Q: What does DFT-r2SCAN give for an In atom (bonded to 5 O; 3.84 Å from the defect) at an O vacancy (charge 0; the missing O was bonded to 2 In and 2 Ga; nearest metals Ga at 1.6 Å, In at 2.1 Å, Ga at 2.2 Å, In at 2.4 Å and Ga at 3.4 Å) in In-Ga-O in the amorphous phase (In:Ga at. ratio 2:1) (remark: not checked against measurements; a learned potential made the glass; the structure isn't a minimum in HSE06; with the core hole its sign may differ)?
A: The initial-state In 1s core-level binding energy shift relative to the In average in the defect-free film is 0.12 eV and the initial-state In 1s core-level binding energy shift relative to the same atom in the defect-free structure is -0.03 eV.

Task: estimate the DFT-r2SCAN result for an In atom (bonded to 5 O; 2.97 Å from the defect) at an O vacancy (charge +2; the missing O was bonded to 4 In; nearest metals In at 2.2 Å, In at 2.2 Å, In at 2.4 Å, In at 2.4 Å and In at 3.0 Å) in amorphous In-Zn oxide (In:Zn = 5:1) (remark: not checked against measurements; a learned potential made the glass; without the cell's charged background, about 0.2 eV higher per unit of positive charge; with the core hole its sign may differ).
Answer: initial-state In 1s core-level binding energy shift relative to the In average in the defect-free film 0.14 eV and initial-state In 1s core-level binding energy shift relative to the same atom in the defect-free structure 0.08 eV

Q: What does DFT-r2SCAN give for an In atom (with a share of the trapped electrons; neighbours O at 2.07, 2.16, 2.23 and 2.24 Å; nearest metal In at 2.91 Å; 1.88 Å from the defect) at an O vacancy with one H 2.5 Å away (charge -1; as H on metal; the missing O was bonded to 4 In; the metals nearest to the vacant site are In at 1.6 Å, In at 1.9 Å, In at 2.4 Å, In at 2.6 Å and Zn at 3.6 Å) in In-Zn-O in the amorphous phase (In:Zn at. ratio 2:1) (remark: not checked against measurements; a learned potential made the glass; it may ionize in a larger cell; metals trap two of the electrons, and in HSE06 such forms are almost never as stable as charge +1; without the cell's charged background, about 0.2 eV higher per unit of positive charge; with the core hole its sign may differ)?
A: The initial-state In 1s core-level binding energy shift relative to the In average in the defect-free film is 0.23 eV and the initial-state In 1s core-level binding energy shift relative to the same atom in the defect-free structure is 0.26 eV.

Task: estimate the DFT-r2SCAN result for an In atom (bonded to 5 O; 3.65 Å from the defect) at an O vacancy with one H 2.9 Å away (charge -1; as H on metal; the missing O was bonded to 1 Ga and 2 Zn; the metals nearest to the vacant site are Ga at 1.5 Å, Zn at 1.7 Å, Zn at 1.8 Å, Zn at 2.7 Å and Ga at 3.3 Å) in amorphous In-Ga-Zn oxide (In:Ga:Zn = 1:3:6) (remark: not checked against measurements; a learned potential made the glass; metals trap two of the electrons, and in HSE06 such forms are almost never as stable as charge +1; without the cell's charged background, about 0.2 eV higher per unit of positive charge; with the core hole its sign may differ).
Answer: initial-state In 1s core-level binding energy shift relative to the In average in the defect-free film 0.03 eV and initial-state In 1s core-level binding energy shift relative to the same atom in the defect-free structure -0.19 eV

Task: estimate the DFT-r2SCAN result for an In atom (bonded to 5 O; 3.54 Å from the defect) at interstitial H (charge -1; as H on metal; nearest metals In at 1.9 Å, Zn at 2.0 Å, In at 2.2 Å, In at 3.0 Å and In at 3.4 Å) in In-Zn-O in the amorphous phase (In:Zn at. ratio 1:1) (remark: not checked against measurements; a learned potential made the glass; usually not the lowest form at this charge; includes a lasting rearrangement of the glass; without the cell's charged background, about 0.2 eV higher per unit of positive charge; with the core hole its sign may differ).
Answer: initial-state In 1s core-level binding energy shift relative to the In average in the defect-free film 0.23 eV and initial-state In 1s core-level binding energy shift relative to the same atom in the defect-free structure -0.01 eV

Q: What does DFT-r2SCAN give for an In atom (bonded to 6 O; 3.01 Å from the defect) at interstitial H (charge +1; as a hydroxyl; nearest metals Zn at 2.3 Å, Zn at 2.4 Å, Zn at 2.5 Å, Ga at 2.6 Å and In at 2.9 Å) in melt-quenched amorphous InGaZnO4 (quench rate 3 K/ps) (remark: not checked against measurements; a learned potential made the glass; includes a lasting rearrangement of the glass; without the cell's charged background, about 0.2 eV higher per unit of positive charge; with the core hole its sign may differ)?
A: The initial-state In 1s core-level binding energy shift relative to the In average in the defect-free film is -0.23 eV and the initial-state In 1s core-level binding energy shift relative to the same atom in the defect-free structure is -0.17 eV.

Q: What does DFT-r2SCAN give for an In atom (bonded to 6 O; 2.65 Å from the defect) at interstitial H (charge +1; as a hydroxyl; nearest metals In at 2.5 Å, In at 2.6 Å, In at 2.6 Å, In at 3.0 Å and In at 3.4 Å) in glassy In2O3 (remark: not checked against measurements; a learned potential made the glass; without the cell's charged background, about 0.2 eV higher per unit of positive charge; with the core hole its sign may differ)?
A: The initial-state In 1s core-level binding energy shift relative to the In average in the defect-free film is -0.27 eV and the initial-state In 1s core-level binding energy shift relative to the same atom in the defect-free structure is 0.44 eV.

Task: estimate the DFT-r2SCAN result for an In atom (bonded to 6 O; 2.81 Å from the defect) at interstitial H (charge +1; as a hydroxyl; nearest metals Ga at 2.4 Å, Zn at 2.5 Å, In at 2.6 Å, In at 2.8 Å and Zn at 3.4 Å) in amorphous In-Ga-Zn oxide (In:Ga:Zn = 1:4:1) (remark: not checked against measurements; a learned potential made the glass; without the cell's charged background, about 0.2 eV higher per unit of positive charge; with the core hole its sign may differ).
Answer: initial-state In 1s core-level binding energy shift relative to the In average in the defect-free film 0.35 eV and initial-state In 1s core-level binding energy shift relative to the same atom in the defect-free structure 0.42 eV